Calculated properties

| crystal | system | method | remark | energetically favored charge state with the Fermi level at the top of the valence band of amorphous InGaZnO4 [e] | q(E_F = E_CBM), a-InGaZnO4 [e] |
|---|---|---|---|---|---|
| O-vacancy defect near the interface of an amorphous SiO2 film on amorphous InGaZnO4 (model #2) | 4.4 Å into the amorphous SiO2 from interface 2, at a site bonded to 2 Si | HISS | one site in one model; shallow levels aren't counted | 2 | 0.00 |